Calculated properties

1. SnZnAg2H8 (P3m1): MS2 (remark: doubtful: it includes the strain energy of another functional's geometry) energy of formation 0.5 eV/atom
2. Li3Ti2Zn3 (P4mm): DFT (PBE) density of states within about 0.2 eV of the Fermi level 0.845 states/eV per atom